First-principles data

rock-salt ScN [Fm-3m], +1.5% uniaxial strain along [001], other dimensions held | PW91 | N(E) within ~0.2 eV of EF 0.021 states/eV per atom